## alpha-quartz SiO<sub>2</sub> (space group P3<sub>2</sub>21), Cu<sub>i</sub> defect, lowest-energy structure taken separately for each charge
DD-r2SCAN results
remark: a doubtful state; not checked against measurements
relaxation volume of the defect with charge -1, electron chemical potential at the VBM: 38.3 Å³
relaxation volume at charge -1, Fermi level at the bottom of the conduction band: 17.6 Å³
dE_f/dε_∥ ((001) biaxial strain, tension positive, charge state -1, E<sub>F</sub> = E<sub>VBM</sub>): -237 meV/%
strain sensitivity of the defect formation energy under [100] uniaxial tensile stress, signed minimum over orientations (q = -1, Fermi level at VBM): -105 meV/%
upper limit over orientations of the formation energy vs. tensile strain slope, uniaxial stress along [100], charge -1, Fermi energy at the valence band edge: -93 meV/%

## zinc-blende InP (space group F-43m), Sn on In's site next to a vacancy of In, in the lowest form on its migration path
PBEsol results
remark: the same calculation in r2SCAN missed its lab check
lowest eigenvalue of the elastic dipole tensor in charge state -2, with the Fermi level at the VBM (positive for lattice expansion): -11.9 eV
intermediate principal value of the force dipole tensor (elastic dipole, positive for dilation of the crystal) in the -2 charge state, E<sub>F</sub> at the valence band top: -11.9 eV
largest elastic dipole eigenvalue at charge -2, Fermi energy at the valence-band maximum (positive if the lattice expands): -11.3 eV

## monolayer MoS<sub>2</sub> capped with amorphous HfO<sub>2</sub>, Hf atom (bonded to 6 O at 2.05 to 2.23 Å; 2.4 Å from the defect's centre; 5.5 Å into the amorphous HfO2 from the interface) at an O vacancy (charge +2; 6.1 Å into the amorphous HfO2 from the interface) in a stack
HSE06 on HSE06+D3(BJ) geometries results
remark: one small model of the interface; includes a wider rearrangement of the stack
Hf IAO charge (ground state): 1.60 e

## aminated monoclinic HfO<sub>2</sub>(001) (3.8 bridging NH<sub>2</sub>/nm², 3.8 bridging OH/nm²) after adsorption of 7.6 HCl/nm², 1.05 nm^2 surface supercell
rev-vdW-DF2//r2SCAN+rVV10 results
remark: a rebuilt layer, which a real surface needn't reach; the starting surface has a lower form
shift of the vacuum level from the unmodified surface, relative to the potential deep in the slab: 0.47 eV

## amorphous ternary oxide containing indium and gallium in a mole ratio of 1 to 1, O atom (bonded to 3 In and 1 Ga; 2.89 Å from the defect) at an O vacancy holding one H (charge +1; as H on metal; the missing O was bonded to 3 In; nearest metals In at 2.0 Å, In at 2.2 Å, In at 2.5 Å, Ga at 3.4 Å and In at 3.4 Å)
LAK on r2SCAN geometries results
remark: such values missed their lab check; a learned potential made the glass
¹⁷O C_Q: 0.69 MHz

## propene adsorbed on bare Cu(111), associative (non-dissociative) adsorption at 1.14 nm⁻²
r2SCAN+rVV10 results
Bader net charge on the adsorbed molecule or its fragments: -0.01 e
Δφ upon adsorption: -0.89 eV

## InF3(01-12), reaction In(CH3)2* + F* → In vacancy + InF(CH3)2(g) at a top In atom (originally bonded to 6 F), 1.17 nm² cell
r2SCAN+rVV10 results
remark: not checked against measurements; a state may be metastable
etch product desorption energy: 2.92 eV

## gas-phase dissociative electron attachment e⁻ + PH2(tBu) → PH2 + tBu⁻
ωB97M-V//ωB97X-D3(BJ) results
remark: not checked against measurements
thermochemical threshold E<sub>th</sub>(0 K): 2.92 eV

## pristine Mo(110), ordered monolayer of the thiol C12H23F3S (R-SH → RS* + ½ H2, R = 12,12,12-trifluorododecyl)
rev-vdW-DF2 results
remark: not checked against measurements; a small difference, which magnifies errors
incremental reaction energy per added molecule (3.58 → 4.09 nm⁻², negative if exothermic): -3.4 eV
incremental reaction energy per added molecule (4.09 → 4.77 nm⁻², negative if exothermic): -2.8 eV

## bare (110) face of RuAl, C atom (in C2H5; bonded to 2 H and C, and to 2 Ru of the surface; one of 2 alike) of reacted GaEt3 (split into C2H5Ga (on Al and Ru) and 2 × C2H5 (on Ru)), surface coverage 1.00 nm⁻²
r2SCAN+rVV10 results
remark: other products may be lower
shortest C-H bond distance: 1.10 Å
d<sub>max</sub>(C–H): 1.16 Å
d(C–C): 1.50 Å
minimum C–Ru bond distance to the substrate: 2.20 Å
distance from C to the farthest surface Ru atom bonded to it: 2.31 Å
z coordinate relative to the highest non-hydrogen atom of the slab without adsorbate: 1.8 Å

## gaseous IrF3(NH2), name: amidotrifluoroiridium
binary-encounter-Bethe (BEB) theory on Hartree-Fock orbitals with an ωB97M-V threshold results
remark: not checked against measurements; its ionization threshold is unsure; Hartree-Fock's electronic state may differ from DFT's
maximum total ionisation cross section by electron impact: 9.37 Å²
E(σ<sub>max</sub>) for electron-impact ionization: 107 eV

## Pt (space group Fm-3m), cleavage fracture on (111) planes, split where the atomic layer spacing is 2.27 Å
PBEsol on rescaled r2SCAN geometries results
remark: not checked against measurements
relaxed W<sub>sep</sub> (1×1 cell, total for the two surfaces): 3.68 J m-2
rigid decohesion energy (sum over both surfaces, no relaxation): 3.68 J m-2
maximum traction under rigid separation (estimated at the r2SCAN peak-traction opening): 30.0 GPa

## gaseous n-C5H12, name: pentane
ωB97M-V without VV10//ωB97X-D3(BJ) results
total dipole moment: 0.09 D
orientationally averaged static electronic polarizability: 9.89 Å³

## underdense amorphous InGaZnO<sub>4</sub> of density 5.24 g/cm³, O atom (bonded to 2 In and 1 Ga; 3.34 Å from the defect) at an O vacancy holding one H (charge +1; as H on metal; the missing O was bonded to 1 In and 2 Zn; nearest metals In at 1.9 Å, Zn at 2.2 Å, Zn at 2.3 Å, Zn at 3.3 Å and In at 4.1 Å)
HSE06 on r2SCAN geometries results
remark: such values missed their lab check; a learned potential made the glass; includes a lasting rearrangement of the glass
¹⁷O C_Q: 3.73 MHz

## B2 CuPd (space group Pm-3m)
r2SCAN + Boltzmann transport results
remark: this method missed its lab check
phonon-limited electrical resistivity at 295 K: 3.76 uOhm cm
phonon-limited electrical resistivity at 373 K: 4.57 uOhm cm
phonon-limited electrical resistivity at 673 K: 7.23 uOhm cm

## single H2O inserted into amorphous In-Ga-Zn oxide (3:1:2 cation ratio) as an intact molecule or an OH pair, mean over sites beside voids
HISS results
remark: a learned potential made the glass; not checked against measurements, and a related check on crystals missed
E(2 OH) − E(intact molecule): -0.77 eV

## bare monoclinic ZrO2(-111), ordered monolayer of the carboxylic acid C5H10O2 (R-COOH → RCOO* + H*, R = butyl, H* on a surface anion), 4.51 molecules per nm², 2 per cell
BEEF-vdW on rev-vdW-DF2 geometries results
remark: not checked against measurements
grafting energy per molecule from the vapour onto the ungrafted surface (favourable when negative): -1.68 eV

## gaseous BCl(NH2)2, name: diaminochloroborane
binary-encounter-Bethe (BEB) theory on Hartree-Fock orbitals with an ωB97M-V threshold results
remark: not checked against measurements
maximum total ionisation cross section by electron impact: 9.81 Å²
E(σ<sub>max</sub>) for electron-impact ionization: 76 eV

## amorphous multicomponent oxide with In, Ga and Zn cations in a mole ratio of 1:4:1, Ga atom (neighbours O at 1.85, 1.89 and 1.89 Å; nearest metal Ga at 2.96 Å; 1.71 Å from the defect) with the most spin in its sphere at an O vacancy (charge +1; the missing O was bonded to 1 In and 2 Ga; nearest metals Ga at 1.7 Å, In at 2.2 Å, Ga at 2.7 Å, In at 3.4 Å and Ga at 3.4 Å)
r2SCAN results
remark: not checked against measurements; a learned potential made the glass; this method's Ga and In couplings were 30 to 70% too small in two measured radicals; the isotropic part lacks core polarization; this form is never the stable one in HSE06
⁶⁹Ga isotropic HFC constant: 2407 MHz
⁶⁹Ga hyperfine tensor principal component with the smallest absolute value: 2346 MHz
intermediate-magnitude ⁶⁹Ga A-tensor principal component: 2351 MHz
gallium-69 principal hyperfine parameter A of largest magnitude: 2524 MHz

## rutile GeO<sub>2</sub> (space group P4<sub>2</sub>/mnm), F<sub>O</sub> defect, q = +1, defect density 1×10²⁰ cm⁻³, without phonon-carrier scattering, orientational average
r2SCAN + T-matrix and Boltzmann transport results
remark: this method missed its lab check on dopants that give free carriers; the defect's scattering is probably a little low
κ<sub>lat</sub> at room temperature with the defect modeled as a pure force-constant perturbation: 49.1 W/mK

## bare W(110), reaction SiH3(NiPr2) → SiH2(NiPr2)* + H* (SiH3(NiPr2) = (diisopropylamino)silane) at a full inhibitor layer of (dimethylamino)trimethylsilane (bound by SiMe3(NMe2) → SiC5H14N* + ½ H2; 2.0 per nm²), less one molecule per cell,, 1.48 nm² cell
r2SCAN+rVV10 results
remark: not checked against measurements
ΔE‡ relative to the separated reactants: -3.60 eV
activation energy E<sub>a</sub> referenced to the adsorbed state: 0.04 eV
adsorbed-product state energy with respect to the isolated reactants: -4.00 eV

## Si dangling bond with three O back bonds near the interface of SiO<sub>2</sub> on 4H-SiC{0001} polar faces, 4.6 Å into the amorphous SiO2 from interface 1, the Si face, (0001), of 4H-SiC against SiO2, total charge 0, reaction: Si-H + NH3 → Si-NH2 + H2
HISS results
remark: one path at one site in one model; an end point may not be fully relaxed; not checked against measurements
energy of the final state with respect to the neutral passivated site alone and a free NH<sub>3</sub> molecule: -0.32 eV

## (0001)-oriented β-Si<sub>3</sub>N<sub>4</sub> with 6.0 NH<sub>2</sub> and 6.0 NH surface species per nm², band of the antisymmetric C-H stretch of CH3 bonded to N (2 modes per cell) at the reacting site after the step N-H* + SiMe3(NMe2) → N-SiMe2(NMe2)* + CH4, supercell cross-section 1.5 nm²
PBEsol results
remark: not checked against measurements; the product may have lower forms
IR intensity per cell from the dynamic dipole normal to the surface: 4.0 km/mol

## gaseous SiH3(OSiMe3)
PBE0-D3(BJ) results
central-atom-to-ligand Si-H distance: 1.488 Å
central-atom-to-ligand Si-O distance: 1.627 Å
q(Si) of the central atom, IAO: 0.91 e
net atomic charge of the central silicon atom by Bader partitioning: 2.88 e

## reaction Ni(CH3CH(CH3)NC(CH3)NC(CH3)CH3)(iPr-amd)* → Ni(iPr-amd)* + CH3CH(CH3)NC(CH3)NC(CH3)CH3* on Al/Ni-terminated NiAl(110), iPr-amd: N,N'-diisopropylacetamidinate
harmonic transition-state theory on rev-vdW-DF2 results
remark: this method missed its lab check on barriers
lg(k<sub>fwd</sub>/s⁻¹) at 200 °C: 4.7
lg(k<sub>fwd</sub>/s⁻¹) at 300 °C: 6.4
lg(k<sub>fwd</sub>/s⁻¹) at 400 °C: 7.6
common logarithm of the rate constant of the back reaction in s⁻¹ per site, at 300 °C and unit coverages: 2.8

## tetragonal perovskite TiBaO<sub>3</sub>, W<sub>Ba</sub> defect
HSE06 results
remark: the perfect host is probably unstable at 0 K; spin-orbit coupling matters here, and is left out; less sure for a partly filled d or f shell; a charge may not be stable; the host's gap is unsure
(+4/+3) charge transition level above the VBM: 2.34 eV
(+4/+3) charge transition level below the CBM: 1.03 eV
(+3/+2) charge transition level above the VBM: 2.55 eV
(+3/+2) charge transition level below the CBM: 0.81 eV

## surface decomposition of CCN* to C2* + N* on the Si termination of NbSi<sub>2</sub>(10-12)
optB88-vdW//rev-vdW-DF2 results
remark: not checked against measurements; the surface itself rearranges
reaction energy E<sub>rxn</sub>, non-interacting separate adsorbates: -0.14 eV

## Si0.5Ge0.5(100)-(2×1), with one F on each dimer atom, etch step (*GeF)(*Si)2SiF + HF(g) → (*Si)2SiF2 + *GeHF (HF breaking the Si-Ge dimer bond), at the Si that starts bonded to F at 1.60, Si at 2.35, Si at 2.36 and Ge at 2.47 Å, whose 2.47 Å bond breaks, 1.22 nm² cell
r2SCAN+rVV10 results
remark: not checked against measurements; one random arrangement of the alloy
energy of adsorption before reaction (negative = favourable): -0.51 eV
reaction energy from separated reactants to product: -1.77 eV

## two H at a single O vacancy site in amorphous In Ga Zn oxide with In, Ga and Zn in the atomic ratio 2:1:2, sample size 5 (sites that can act as electron traps), Fermi level at E<sub>C</sub>
HSE06 (relaxed in HSE06) results
remark: a learned potential made the glass; not checked against measurements
fraction of sites with stable charge state +2: 100 %

## CaAl<sub>4</sub> (space group I4/mmm), V<sub>Al</sub> defect, crystallographic position 4d, occupied by Al in the ideal crystal
RPBE + dilute-defect thermodynamics results
remark: not checked against measurements; a host atom left its site as it relaxed
effective defect formation energy in the stoichiometric compound at low temperature: 0.55 eV

## elementary step HCOOH* → CHOH* + O* on EtCp-covered Ru(0001) (1.9 EtCp nm⁻²), cell cross-section 1.59 nm^2
r2SCAN+rVV10//rev-vdW-DF2 results
remark: the same calculation in rev-vdW-DF2 missed its lab check on clean surfaces' barriers; any barrier to entering the layer is left out
energy of the activated complex relative to the reactant in the gas phase: -0.21 eV

## an extra Ba atom in amorphous InGaZnO4, Fermi level at mid-gap
r2SCAN+rVV10 on r2SCAN geometries results
remark: not checked against measurements; a learned potential made the glass
energetically favored charge state: 2 e